DFT results

With r2SCAN, we obtain for CdHg₇S₃Te₅ (P1, triclinic) a lattice constant a of 4.473 Å, a unit cell dimension b of 7.766 Å and a cell length c of 15.45 Å.

Calculations on the (100) surface of TiNbSb (I4mm) (5.3 Å film) with r2SCAN yield a work function of 3.56 eV.

With vdW-DF3-opt2, we obtain for the (112̄0) facet of BaTiF₆ (barium hexafluorotitanate) (R3̄m, rhombohedral) (film thickness 11.1 Å) (remark: doubtful: it includes the strain energy of another functional's geometry) a surface formation energy of 0.35 J/m2.

With GAM, we obtain for the (1 1 0) facet of K₂LiGaAs₂ (Cmce, orthorhombic) (film thickness 14.4 Å) a CBM depth below vacuum of 2.45 eV.